Simulation summary

When a magnesium atom occupying a silicon lattice site (MgSi) in α-quartz SiO2 (space group P3221) (charge -2, C2 symmetry, atom: the defect's Mg, with 4 O as neighbours) is calculated with RPBE at r2SCAN's lattice, the highest local vibrational mode (LVM) frequency with only this atom allowed to move is 452 cm^-1. When the reaction [C5H7O2]* + MoCl5 → Cl* + [C5H7O2]MoCl4* at a full inhibitor layer of acetylacetone (enol) (bound by Hacac → C5H7O2* + ½ H2; 3.3 per nm²) on clean Mo(110) surface (cell footprint 1.54 nm²) is calculated with rev-vdW-DF2//r2SCAN+rVV10 (remark: not checked against measurements; from a constrained structure, not a true saddle), the transition-state level, with the zero of energy at the separated reactants is -0.08 eV. When an O vacancy (charge +1; the missing O was bonded to 2 In and 1 Ga; nearest metals Ga at 1.8 Å, In at 2.1 Å, Zn at 3.3 Å, In at 3.5 Å and In at 3.7 Å) in InGaZnO4 in a low-density amorphous state at 4.75 g/cm³ is calculated with DFT-HSE06 (remark: not checked against measurements; a learned potential made the glass), the energy relative to the average of the two neighboring charge states (positive if this form is never stable) is 0.81 eV. We ran r2SCAN on HSE06 geometries on the boron-manganese pair (B_Si–Mn_i) in Si (charge +1, spin 5/2, about C3v symmetry, nucleus: Mn with 1 B at 2.21 Å and 9 Si at 2.48 to 2.82 Å, part of the defect and with the most spin) (remark: transition-metal guests' couplings missed their lab check; the orbital term is left out, and may be large) and found that its isotropic ⁵⁵Mn HFC a_iso is -48.7 MHz and its ⁵⁵Mn anisotropic hyperfine coupling b (A∥ = a + 2b) is -0.81 MHz. When Cd on Zr's site in ZrO2 (space group P42/nmc) is calculated with DFT-r2SCAN (remark: this charge state isn't settled), the shortest Cd–O bond length, q = +2 is 2.25 angstrom and the off-centre displacement of the Cd atom at charge +2 is 0.04 angstrom. When the reaction [As(OH)2(H2O)]⁺(aq) ⇌ [As(OH)3](aq) + H⁺(aq) is calculated with r2SCAN-D4/SMD//B3LYP-D4 with no outer waters and a literature proton hydration energy (remark: the same calculation in ωB97M-V/SMD missed its lab check; the method's mean absolute error on like measurements is 4.0 log units), the pKa value at 25 °C is -9.9. When an ordered monolayer of the carboxylic acid C19H38O2 (R-COOH → RCOO* + H*, R = octadecyl, H* on a surface anion) on bare monoclinic HfO2(001) (2.53 molecules per nm², 2 per cell) is calculated with rev-vdW-DF2 (remark: not checked against measurements; includes a rearrangement of the surface), the average reaction energy per adsorbate (uncoated surface and gas as reference, negative = favourable) is -3.89 eV and the monolayer formation energy per unit area from the uncoated surface and the gas (negative if favourable) is -9.8 eV/nm². We ran r2SCAN+rVV10 on the etch step *RuO2Cl + *Cl → RuO2Cl2(g) (the Ru is an adatom, and takes Cl from the terrace) on Cl-covered Ru(0001) (6.0 Cl atoms per nm² on the terrace) (simulation cell with a 1.01 nm² cross-section parallel to the surface) (remark: not checked against measurements) and found that its reaction energy to the separated products is 4.73 eV, its energy change of the surface reaction up to the adsorbed products, without desorption is -0.10 eV and its desorption energy of the volatile product is 4.83 eV.